First-principles data

CuVO3F (P-1) | r2SCAN+U | ⟨q_Bader⟩(Cu): 1.35 e | ⟨q_Bader⟩(V): 2.38 e | ⟨q_Bader⟩(O): -1.00 e | ⟨q_Bader⟩(F): -0.74 e
Ba4PdIn3 intermetallic (Pmm2) | r²SCAN | ⟨q_Bader⟩(Ba): 1.13 e | ⟨q_Bader⟩(Pd): -1.34 e | ⟨q_Bader⟩(In): -1.06 e
ZrCrCo4 intermetallic (F-43m) | r²SCAN | ⟨q_Bader⟩(Zr): 1.52 e | ⟨q_Bader⟩(Cr): 0.50 e | ⟨q_Bader⟩(Co): -0.50 e
TiTaMn4 intermetallic (F-43m) | r²SCAN | ⟨q_Bader⟩(Ti): 1.32 e | ⟨q_Bader⟩(Ta): 0.58 e | ⟨q_Bader⟩(Mn): -0.48 e
CrMn4Co3 intermetallic (P4/mmm) | r²SCAN | ⟨q_Bader⟩(Cr): 0.23 e | ⟨q_Bader⟩(Mn): 0.31 e | ⟨q_Bader⟩(Co): -0.49 e
BaIrGa (P63/mmc) | r²SCAN | ⟨q_Bader⟩(Ba): 1.25 e | ⟨q_Bader⟩(Ir): -1.42 e | ⟨q_Bader⟩(Ga): 0.17 e
BaAg2Au intermetallic (R-3m) | r²SCAN | ⟨q_Bader⟩(Ba): 1.31 e | ⟨q_Bader⟩(Ag): -0.31 e | ⟨q_Bader⟩(Au): -0.69 e
Na3Cu2IrO6 (C2/m) | r2SCAN+U | ⟨q_Bader⟩(Na): 0.87 e | ⟨q_Bader⟩(Cu): 1.17 e | ⟨q_Bader⟩(Ir): 1.97 e | ⟨q_Bader⟩(O): -1.15 e
gallium chromium sulfide (GaCr5S8) (Cm) | r²SCAN | ⟨q_Bader⟩(Ga): 0.70 e | ⟨q_Bader⟩(Cr): 1.39 e | ⟨q_Bader⟩(S): -0.96 e
KNa(OH)2 (I4/mcm) | r²SCAN | ⟨q_Bader⟩(K): 0.83 e | ⟨q_Bader⟩(Na): 0.87 e | ⟨q_Bader⟩(O): -1.36 e | ⟨q_Bader⟩(H): 0.50 e
Sc2Ni3CuSi4 (P-4m2) | r²SCAN | ⟨q_Bader⟩(Sc): 1.63 e | ⟨q_Bader⟩(Ni): -1.04 e | ⟨q_Bader⟩(Cu): -0.39 e | ⟨q_Bader⟩(Si): 0.06 e
C16H20S2 (C222_1) | r2SCAN+rVV10 | ⟨q_Bader⟩(C): -0.01 e | ⟨q_Bader⟩(H): 0.00 e | ⟨q_Bader⟩(S): 0.03 e
copper iron selenide (CuFeSe4) (P2_1/c) | r²SCAN | ⟨q_Bader⟩(Cu): 0.53 e | ⟨q_Bader⟩(Fe): 0.96 e | ⟨q_Bader⟩(Se): -0.37 e
Ag2Zn3Ga2 intermetallic (C2/m) | r²SCAN | ⟨q_Bader⟩(Ag): -0.30 e | ⟨q_Bader⟩(Zn): 0.13 e | ⟨q_Bader⟩(Ga): 0.10 e
chromium boride (CrB2) (P6_3/mmc) | r²SCAN | ⟨q_Bader⟩(Cr): 0.99 e | ⟨q_Bader⟩(B): -0.50 e
ordered Cs0.5Rb0.5FeCl4 (C2/m) | r2SCAN+U+rVV10 | ⟨q_Bader⟩(Cs): 0.90 e | ⟨q_Bader⟩(Rb): 0.89 e | ⟨q_Bader⟩(Fe): 1.62 e | ⟨q_Bader⟩(Cl): -0.63 e